Computed values

At the PBEsol on HSE06 geometries level, C_N–C_N in AlN (charge -1, spin 1/2, about Cs symmetry) shows a combined contribution of all aluminum atoms to the net spin magnetisation of 0.16 electrons, a combined contribution of all carbon atoms to the net spin magnetisation of 0.69 electrons and a combined contribution of all nitrogen atoms to the net spin magnetisation of 0.15 electrons. According to DD-PBE0 on HSE06 geometries, La on Al's site next to Y on Al's site in α-Al2O3 (space group R-3c) (charge +1, spin 1/2, about C1 symmetry) has a combined contribution of all aluminum atoms to the net spin magnetisation of -0.01 electrons, a combined contribution of all lanthanum atoms to the net spin magnetisation of 0.03 electrons, a combined contribution of all oxygen atoms to the net spin magnetisation of 0.99 electrons and a combined contribution of all yttrium atoms to the net spin magnetisation of -0.01 electrons.